Simulation summary

Compound; Space group; System; Theory; Average transverse strain [%]
ditungsten boride; I4/mcm, No. 140; uniaxial strain ∥ [001]: -2.25%; r²SCAN; 0.749